| compound | symmetry | case | theory | avg. transverse strain ε$_{T}$ [%] |
|---|---|---|---|---|
| Y2Ni3PCl | R3m | -2% uniaxial strain along [0001] | DFT (PBE) | 0.791 |
| MgCd$_{5}$S$_{6}$ | P31m, no. 157 | uniaxial strain ε = +3% along [0001] | r2SCAN meta-GGA | -0.950 |